4H-SiC (P63mc), vanadium (V, which isn't a vacancy) on Si's site next to a vacancy of C, 4H polytype, charge +2, spin 1/2, on the hexagonal site of C and the quasi-cubic site of Si, about Cs symmetry, nucleus: Si with 3 C at 1.84 to 1.86 Å, 2.94 Å from the atom with the most spin by hybrid DFT (HSE06) (remark: the isotropic part lacks core polarization) → isotropic ²⁹Si hyperfine coupling a 15.3 MHz, axial ²⁹Si hyperfine coupling b (A∥ = a + 2b) 1.58 MHz